First-principles data

| compound | space group | theory | calculated band gap [eV] |
|---|---|---|---|
| TcP3 | Pnma, No. 62 | HSE06 | 0.94 |